According to r2SCAN meta-GGA, Zr3InN [Pm-3m] (-1% uniaxial strain along [001]) has a crystallographic density D<sub>x</sub> of 7.266 g/cc, a nearest-neighbor distance averaged over all atoms of 2.437 angstrom, a min. N–1NN distance of 2.232 angstrom, a longest N bond length in the first coordination shell of 2.270 angstrom and a mean ε<sub>trans</sub> of 0.676 %. At the r2SCAN meta-GGA level, Ru2AgCu5 [P3m1] (-3% uniaxial strain along [0001]) shows an electronic density of states near the Fermi level (within about 0.2 eV) of 0.753 states/eV per atom, an elastic strain energy of 8.899 meV atom⁻¹ and a σ (uniaxial, tension positive) of -7.258 GPa. According to HSE06+D3, C<sub>10</sub>H<sub>8</sub>Br<sub>2</sub>F<sub>2</sub>Sb<sub>2</sub>Pt [#2] ((100) biaxial strain, ε = -1%) has a longest C bond length in the first coordination shell of 1.398 angstrom and an out-of-plane strain normal to (100) of 0.642 %. At the DFT (PBEsol) level, IrCo<sub>5</sub>Ag<sub>2</sub> [#38] (uniaxial strain ∥ [001]: +1%, transverse dimensions constant) shows a magnetic moment per atom of 1.2 μ_B/atom.